Calculated properties

Formula, Space group, Case, Method, Remark, Result, experiment
α-cristobalite SiO2(101) with a single-silanol density of 4.9 nm⁻², -, "band of the C-C stretch of CH3 bonded to C (mixed with the rock of CH3 bonded to C; one mode per cell) at the reacting site before the step O-Ru(EtCp)* + N2H4 → O-Ru(NHNH2)* + EtCpH (earlier: Ru(EtCp)(dmpd) binds at O-H and loses dmpd as Hdmpd; dmpd = 2,4-dimethylpentadienyl), cell area 1.6 nm²", DFT-PBEsol, another conformer than in r2SCAN+rVV10, mean length of the stretching bonds 1.521 Å, -
F-43m phase of AlAs with Cd-for-Al substitution at 6.25% of the Al positions (doping level 1.4×10²¹ cm⁻³), -, "neutral dopants on a regular lattice, r2SCAN cell of the dopant-free crystal, SOC off", LAK on r2SCAN geometries, not checked against measurements, Fermi level below the valence band edge 0.179 eV; Fermi level below the conduction band edge 2.217 eV, -
"initially bare Ge(100), with buckled dimers (p(2×2)), then modified (added O: 1.6 per nm²)", -, "recoil ejection of Ge from the surface, kick along the outward normal to the Ge atom, which has 3 Ge-Ge and 2 Ge-O bonds to the surface and lies 0.82 Å below the highest atom, 1.28 nm² cell at 0 K, one trajectory after a recoil of 5.984 eV, the departing fragment being the kicked atoms with any ligands that hung on them, less any that have broken away", r2SCAN molecular dynamics, -, greatest force pulling the departing fragment back 2.86 eV/Å; rise of the departing fragment at the greatest force 0.65 Å, -
a-InZnO (In:Zn = 1:2), -, "Zn atom (bonded to 4 O; 3.77 Å from the defect) at interstitial H (charge -1; as H on metal; nearest metals Zn at 1.6 Å, In at 2.2 Å, Zn at 2.4 Å, In at 3.1 Å and Zn at 3.1 Å)", LAK on r2SCAN geometries, "such values missed their lab check; a learned potential made the glass; usually not the lowest form at this charge; the sign means little, as η is near 1", quadrupole coupling C_Q of ⁶⁷Zn 9.1 MHz, -
Ti, P63/mmc, "(11-29) surface, vicinal to (0001), no surface reconstruction", DFT-PBEsol, not checked against measurements, work function 3.8 eV, "Ti (hcp, P63/mmc): work function = 4.33 eV"
O interstitial adjacent to the Ga-terminated GaAs(001)/Al2O3 interface, -, "1.4 Å into the amorphous Al2O3 from interface 2, the lower cation-terminated (001) face of GaAs against Al2O3, bonded to 1 Al + 1 O at charge 0, bonded to 1 Al + 1 Ga at charge -2, Fermi level at the VBM of GaAs, against O2 molecules", DFT-r2SCAN, one site in one model; not checked against measurements, formation energy (charge 0) 0.53 eV; formation energy (charge -2) -0.77 eV, -
zinc-blende GaP, -, "interstitial argon (Ar_i) diffusion, path: the lowest for long-range travel, charge 0", DFT-r2SCAN, not checked against measurements, migration barrier 0.84 eV; migration volume (positive if pressure raises the barrier) 2.8 Å³; slope of the migration barrier with tensile biaxial strain in the (001) plane (minimum over orientations) -20 meV/%; slope of the migration barrier with tensile biaxial strain in the (001) plane (maximum over orientations) -17 meV/%; slope of the migration barrier with tensile strain under uniaxial stress along [110] (minimum over orientations) -66 meV/%; slope of the migration barrier with tensile strain under uniaxial stress along [110] (maximum over orientations) 50 meV/%, -
β-Si3N4(0001) with 6.0 NH2/nm² and 6.0 NH/nm², -, "band of the N-H stretch of hydrogen-bonded NH bonded to two Si (the higher in wavenumber of 2 such; one mode per cell) at the reacting site before the step N-H* + N-Hf(NH2)3* → (N)2Hf(NH2)2* + NH3 (earlier: HfCl4 binds at N-H and loses Cl as HCl, then NH3 replaces the grafted group's Cl with NH2, releasing HCl (three times)), cell area 1.5 nm²", DFT-PBEsol, such values missed their lab check in r2SCAN+rVV10, harmonic wavenumber 2979 cm-1, -
the product complex of the gas-phase ligand exchange PtH3F3 + AlH3 → PtH4F2 + AlH2F, -, triplet, ωB97X-D3(BJ), "a species has a lower, rearranged form", entropy at 298 K and 1 bar relative to the separated reactants -141.7 J/(mol K), -
Si-Si bond oxidation in an aqueous medium with ClO⁻ as the oxidant (silicon represented by a Si(SiH3)(OH)2-SiH3 cluster), -, "extra explicit H2O: 3, etchant: 1 mol/L, mechanism: one-step oxidation", ωB97M-V/C-PCM//B3LYP-D4, "this method missed its lab check; the change with temperature is unreliable; only the oxidant's O transfer was searched, and its Cl transfer may be much faster", "log10 of the Eyring rate per bond in s⁻¹ (80 °C, 1 mol/L of etchant) 5.7", -
"Si0.5Ge0.5(100)-(2×1), with one Cl on each dimer atom", -, "etch step (*Ge)2(*GeCl)SiCl + Cl(g) → (*Ge)2SiCl2 + *GeCl• (Cl• breaking the Si-Ge dimer bond, from the Si side), at a site where one Si atom starts bonded to Cl at 2.04, Ge at 2.38, Ge at 2.39, Ge at 2.46 Å, 1.22 nm² cell", RPBE//r2SCAN+rVV10, r2SCAN+rVV10 missed its lab check on barriers; its electronic state is in doubt; one random arrangement of the alloy; semilocal DFT tends to lower or remove radicals' barriers, activation barrier (from the start of the path) 0.10 eV; reverse barrier 0.12 eV, -
the reaction TiI4* + Al* → TiI3* + AlI* on Al-terminated γ-TiAl(110) precovered with 17.5 Al per nm², -, 1.37 nm² cell, rev-vdW-DF2, this method missed its lab check on clean surfaces' barriers; it binds differently on the clean surface; the clean surface's value is doubtful, "energy of the transition state less that on the clean surface, both relative to the gas -1.08 eV", -
the aqueous equilibrium [Sn(C3H4N2)(H2O)3]²⁺ + C3H4N2 ⇌ [Sn(C3H4N2)2(H2O)2]²⁺ + H2O, -, "ligand, in any protonation state: imidazole", r2SCAN-D4/SMD//B3LYP-D4 with no outer waters, the same calculation in ωB97M-V/SMD missed its lab check; the method's mean absolute error on like measurements is 10.1 log units, log10 of the binding constant at 25 °C 3.4, -
hexagonal GaN, -, "iron–lithium defect pair (Fe_Ga–Li_Ga), charge -1, spin 3, about Cs symmetry, nucleus: Ga with 4 N at 1.92 to 1.95 Å, 5.23 Å from the atom with the most spin", DFT-HSE06, a state with opposed spins is lower; not HSE06's ground state; the isotropic part lacks core polarization, isotropic ⁶⁹Ga hyperfine coupling a -16.1 MHz; axial ⁶⁹Ga hyperfine coupling b (A∥ = a + 2b) 0.48 MHz, -
molybdenum silicide (MoSi2), I4/mmm, silicon-site scandium (Sc_Si), PBEsol on r2SCAN geometries, not checked against measurements; may not be converged with the cell's size, solution energy (against bulk Sc and bulk Si) 1.32 eV, -
cubic Y2O3, Ia-3, "nitrogen–vacancy defect pair (N_O–V_Y), charge -1, spin 1/2, on the Y site with 6 O at a mean 2.28 Å, about C1 symmetry, nucleus: O with 4 Y at 2.26 to 2.34 Å, 2.89 Å from the atom with the most spin", DFT-HSE06, this charge is never the stable one, principal ¹⁷O hyperfine value (smallest in size) -3.16 MHz; principal ¹⁷O hyperfine value (middle in size) -3.20 MHz; principal ¹⁷O hyperfine value (largest in size) -14.0 MHz; core-polarization part of the isotropic ¹⁷O hyperfine coupling 2.80 MHz, -